First-principles data

With DFT-LDA, we obtain for zinc blende ZnS [F-43m] a theoretical density of 4.331 g/cm³, an average nearest-neighbor distance ⟨dNN⟩ of 2.298 angstrom, a cell length a of 5.307 angstrom and a ⟨d⟩ from the S site to its 4 NNs of 2.298 angstrom. Experiment gives ZnS (F-43m) a density of 4.079 g/cm³ (cubic, single crystal, 302 K) and a = 5.436 Å (β (zincblende)).